First-principles data

Within SOGGA, Ti3VCN (space group Imm2) is found to have a density of states within about 0.2 eV of the Fermi level of 0.502 states/eV per atom.
RuTa₃ (space group P4/mmm) was studied in PET-OMAD-S (machine-learned potential), where its bulk modulus equals 216 GPa.
AlC₂Nb₂Ti (space group P6₃mc) was studied in PBEsol, where its theoretical band gap equals 0.00 eV.
Within SG4, CNbSnTi (space group P6₃mc) (on the lattice of TiNbGaC) is found to have a density of states within about 0.2 eV of the Fermi level of 0.467 states/eV per atom.
Within PET-OMat-S (machine-learned potential), AgCu₂Sn (space group P4mm) is found to have a lowest optical phonon at the zone centre (negative if imaginary) of 60.54 cm⁻¹.
Cu₂Se₃Si (space group Imm2) was studied in HSEsol (remark: without LO-TO splitting), where its highest zone-center phonon frequency equals 459 cm⁻¹.
Within PET-OMAD-S (machine-learned potential), B2 AlCo is found to have a volume of 11.2 Å³ per atom.
Ga₂In₃N₅ (space group Imm2) was studied in PET-MAD-S 1.6 (machine-learned potential), where its elastic Debye temperature equals 456.4 K.
Ge2W (space group I4/mmm) was studied in HSE06, where its formation energy equals 0.05 eV per atom.
Within PBEsol+DMFT, As₂CaMn₂ (space group P3̄m1) (remark: not the ground state) is found to have a largest lasting moment of a d shell in the paramagnet of 4.057 μB and a largest instantaneous moment of a d shell of 4.136 μB.
Within OFR2, Mg3YCu4 (space group P4/mmm) is found to have a volume of 16.5 Å³ per atom.
Within r2SCAN+D3(BJ), CuNCO (space group Cmcm) is found to have a hole mass (harmonic mean over directions) of 1.125 m_e.
AlAu₂In (space group P4/mmm) was studied in PBEsol (remark: doubtful: the cell is unstable against strain in DFT), where its elastic constant C11 equals 92.70 GPa, its elastic constant C12 equals 99.05 GPa, its elastic constant C13 equals 82.73 GPa, its elastic constant C33 equals 92.53 GPa and its elastic constant C44 equals -25.65 GPa.
Within r2SCAN+D3(BJ)-ATM, Al₂Cu₂SeTe₃ (space group C2) is found to have a mean electron effective mass of 0.18 electron masses.
Within HSE06, GeP₂ (space group Pa3̄) is found to have a volume of 17.3 Å³ per atom.
Within PBEsol, HfPt₄W (space group Pmmm) is found to have a formation energy of -0.68 eV per atom.
Within HSE06, Sn₂Zr (space group Cmcm) (remark: without LO-TO splitting) is found to have a highest zone-center phonon frequency of 200 cm⁻¹.
NbO₃Rb (space group R3m) was studied in LDA, where its formation energy equals -3.02 eV per atom.
Within PBEsol, CN₂Si (space group Pmn2₁) (+3% biaxial strain in the (001) plane) is found to have a volume of 9.2 Å³ per atom.
InKSe₂ (space group P3̄m1) was studied in rev-vdW-DF2, where its hole mass (harmonic mean over directions) equals 0.586 m_e, its shear modulus (Hill average) equals 20.78 GPa, its Young's modulus (Hill average) equals 52.57 GPa, its elastic constant C11 equals 70.23 GPa and its elastic constant C12 equals 26.96 GPa.
N₂OSiZr (space group Cc) was studied in LDA, where its formation energy equals -2.07 eV per atom.
FNTh (space group R3̄m) (+2.25% biaxial strain in the (0001) plane) was studied in HSE06+BSE (remark: doubtful), where its binding energy of the lowest direct exciton equals 0.535 eV and its refractive index at 589 nm with excitons equals 2.343.
InRhRuTi (space group F4̄3m) was studied in PBEsol, where its theoretical band gap equals 0.00 eV.
C₄Hf₂NbTa (space group P2/m) (on the lattice of Ti2TaNbC4) was studied in PBEsol, where its density of states within about 0.2 eV of the Fermi level equals 0.265 states/eV per atom.
CaGeNiSi₂ (space group I4mm) was studied in PBEsol, where its bulk modulus equals 100 GPa.
TiGeO4 (space group Cmmm) (+1.5% uniaxial strain along [001], other dimensions held) was studied in rMS-RPBEl, where its theoretical smallest direct gap equals 1.472 eV.
AgAuBeGeS₄ (space group I4̄) was studied in r2SCAN, where its lowest optical phonon at the zone centre (negative if imaginary) equals -48.45 cm⁻¹.
Within r2SCANh, Y2Ga2Al3As7 (space group R3m) is found to have a theoretical smallest direct gap of 1.704 eV.
Within M05-2X, CdP2 (space group Pna21) is found to have a theoretical band gap of 3.99 eV. Experimentally, CdP2 (phase not stated) has a band gap of 2.02 eV.
Within AM05, CoP₂RuSc (space group I4̄m2) is found to have a density of states within about 0.2 eV of the Fermi level of 0.447 states/eV per atom.
Au₂InPd (space group P4/mmm) was studied in r2SCAN, where its lattice constant a equals 4.107 Å, its lattice constant c equals 4.138 Å, its density equals 14.64 g/cm³, its mean distance to the nearest neighbour equals 2.904 Å and its shortest distance from Au to another atom equals 2.904 Å.
Within PBEsol, Co₄Rh (space group I4/m) is found to have a volume of 11.3 Å³ per atom.